* O4Pb2Th (I4/mmm): r²SCAN+rVV10 theoretical energy gap 2.25 eV
* LaPtSi (I41md): r²SCAN formation enthalpy -1.25 eV/atom